According to DFT-r2SCAN, Au1 Cs1 Te2 Zn1 (space group Cmme, No. 67) has an energy of formation of -0.71 eV per atom. At the DFT-PBEsol level, Al1 Ga1 Sr1 Te4 (space group P4/nbm, No. 125) shows an energy of formation of -0.77 eV per atom. According to SG4, RbCaSbI6 (space group P312) has an energy of formation of -1.13 eV per atom. At the DFT (LDA) level, ordered In0.25Ga0.75P (space group Pmm2, No. 25) (remark: doubtful: it includes the strain energy of another functional's geometry) shows an energy of formation of -0.33 eV per atom.